DFT results

RPBE on rescaled r²SCAN geometries gives (111) cleavage through a layer of substitutional P on Cu sites in cubic Cu (space group Fm-3m) (phosphorus sheet concentration 4.52/nm², equivalent to 1 in every 4 primitive planar cells, neutral supercell, split at an interlayer distance of 2.06 Å) (remark: not checked against measurements) a relaxed cleavage energy (sum over both faces) of 1.725 J m⁻².
r²SCAN on rescaled PBEsol geometries gives (0001) cleavage through a layer of substitutional V on Co sites in hexagonal Co (space group P6₃/mmc) (vanadium sheet concentration 4.78/nm², equivalent to 1 in every 4 primitive planar cells, neutral supercell, split at an interlayer distance of 1.98 Å) (remark: not checked against measurements) a relaxed cleavage energy (sum over both faces) of 4.40 J m⁻².
r²SCAN+rVV10 on r²SCAN geometries gives cleavage through a sheet of In on Al sites in the (111) plane of Al (space group Fm-3m) (3.63 In per nm² or 1 per 4 primitive cells of the plane, neutral cell, cut between atomic planes 2.30 Å apart) (remark: not checked against measurements) a relaxed cleavage energy (sum over both faces) of 1.686 J m⁻².